Computed values

When Hf0.5Zr0.5O2 (Pca2₁) doped with Ge at 6.25% of the cation sublattice ((001) film at 0% biaxial strain, one quasi-random Hf15Zr15Ge2O64 cell) is calculated with r2SCAN+rVV10 (remark: not checked against measurements), the mean static permittivity (at fixed strain) is 24.2, the static permittivity normal to the film (at fixed strain) is 26.7, the mean optical permittivity is 4.85, the static permittivity along the long axis a (at fixed strain) is 19.4, the static permittivity along b (at fixed strain) is 26.6 and the static permittivity along the polar axis c (at fixed strain) is 26.7.

When rutile TiO2 ((111) film strained 25% of the way to the lattice of MoO2, space group C2/c, the ideal rutile cell's axes a ≤ b, single domain at 0 K and fixed strain) is calculated with LDA (remark: the same calculation in r2SCAN+rVV10 missed its lab check; undoped rutile TiO2 comes out much too soft), the mean static permittivity is 224, the static permittivity normal to the film is 243, the static permittivity along a is 161, the static permittivity along b is 161 and the static permittivity along c is 350.

When P21/c-phase Hf0.5Zr0.5O2 with 6.25% of the cation sites taken by Ta and 3.12% of the anion sites taken by N (stress-free, one quasi-random Hf15Zr15Ta2O62N2 cell) is calculated with PBEsol, the mean static permittivity (at fixed strain) is 19.9, the lowest principal static permittivity (at fixed strain) is 16.3, the middle principal static permittivity (at fixed strain) is 20.8 and the highest principal static permittivity (at fixed strain) is 22.5.

When Hf0.5Zr0.5O2 in the tetragonal P42/nmc structure with Mg replacing 6.25% of the cations, charge-balanced by vacancies on 3.12% of the O sites (clamped to the polar phase's (111) plane at 0% biaxial strain, in its own lowest orientation, one quasi-random Hf15Zr15Mg2O62 cell) is calculated with LDA (remark: the same calculation in r2SCAN+rVV10 missed its lab check; the tetragonal cell is distorted, and is tetragonal only on average), the mean static permittivity (at fixed strain) is 30.7, the static permittivity normal to the film (at fixed strain, with its fourfold axis at about 55° to the film's normal) is 29.4, the lowest principal static permittivity (at fixed strain) is 21.9, the middle principal static permittivity (at fixed strain) is 33.7 and the highest principal static permittivity (at fixed strain) is 36.6.

We ran r2SCAN+rVV10 with PBEsol's Born charges and ε∞ on perovskite SrTiO3 with 1 Ba for Sr in 4 formula units ((110) film at +2% biaxial strain, space group Pm, pseudocubic axes a ≤ b, single domain at 0 K and fixed strain) (remark: this method missed its lab check; for one orientation of the dopants; the cell is polar, so this may be a frozen ferroelectric's response; omits the quantum motion that keeps real SrTiO3 non-polar) and found that its mean static permittivity is 83.5, its static permittivity normal to the film is 95.9, its static permittivity along a is 97.7, its static permittivity along b is 97.7 and its static permittivity along c is 55.2.

We ran LDA on Pca2₁ Hf0.5Zr0.5O2 with 12.5% Y on cation sites, compensated by vacancies on 3.12% of O sites ((111) film at -2% biaxial strain, one quasi-random Hf14Zr14Y4O62 cell) (remark: not checked against measurements) and found that its mean static permittivity (at fixed strain) is 23.5, its static permittivity normal to the film (at fixed strain) is 24.1, its mean optical permittivity is 5.15, its static permittivity along the long axis a (at fixed strain) is 19.9, its static permittivity along b (at fixed strain) is 23.7 and its static permittivity along the polar axis c (at fixed strain) is 26.9.

When a rutile cell of 8 TiO2 formula units with substitution of 1 Al for Ti and 1 F for O (lowest arrangement found, stress-free, space group Cm, the ideal rutile cell's axes a ≤ b, single domain at 0 K and fixed strain) is calculated with LDA (remark: the same calculation in r2SCAN+rVV10 missed its lab check; undoped rutile TiO2 comes out much too soft), the mean static permittivity is 94.9, the static permittivity along a is 85.3, the static permittivity along b is 85.3 and the static permittivity along c is 114.

We ran r2SCAN+rVV10 on polar orthorhombic (Pca21) Hf0.5Zr0.5O2 with Ca on 6.25% of the cation sites and compensating vacancies on 3.12% of the O sites ((001) film at -2% biaxial strain, one quasi-random Hf15Zr15Ca2O62 cell) (remark: not checked against measurements) and found that its mean static permittivity (at fixed strain) is 21.9, its static permittivity normal to the film (at fixed strain) is 25.5, its mean optical permittivity is 4.77, its static permittivity along the long axis a (at fixed strain) is 18.9, its static permittivity along b (at fixed strain) is 21.4 and its static permittivity along the polar axis c (at fixed strain) is 25.5.